Computed values

We ran r2SCAN+D4 on LaO(NO3) (Pmmn) and found that its volume is 13 Å³ per atom. When Au2SnBi (P-6m2) is calculated with r²SCAN, the volume is 25 Å³ per atom.